At the B3LYP-D4/C-PCM with 12 explicit outer waters level, [CeO(H2O)6]²⁺ in aqueous solution (pentagonal-bipyramidal environment, total spin 0) shows a mean bond length from Ce to oxo of 1.838 Å, a mean bond length from Ce to water of 2.558 Å, a mean number of hydrogen bonds donated to the outer waters of 11 and a mean number of hydrogen bonds accepted from the outer waters of 2.